At the HSE06 level, a pair made of a N-for-S substitution and a vacant W site in tungstenite (WS$_{2}$) (P6$_{3}$/mmc) (2H polytype, at the measured lattice, charge 0, Cs symmetry) shows a length of the defect's N-S bond of 1.794 Å.
At the PBEsol level, the band of the Ge-H stretch of GeH bonded to Ge and two Si (one mode per cell) at the reacting site after the step Si-H* + Hf(NEtMe)4 → Si-Hf(NEtMe)3* + HNEtMe on H-passivated Si$_{0.5}$Ge$_{0.5}$(100)-2×1 surface with one H atom per dimer atom (1.2 nm² cell) (remark: one random arrangement of the alloy; the product may have lower forms) shows a mean internuclear distance r of the bonds taking part in the stretch of 1.553 Å.